DFT results

* 4H-carborundum, carbon–oxygen complex (C_i–O_i), 4H polytype, charge state +1, point group Cs: PBEsol at r²SCAN's lattice interatomic distance d_C–C from the defect C, averaged over 2 adjacent C atoms 1.450 angstrom, oxygen–carbon bond distance in the defect center 1.458 angstrom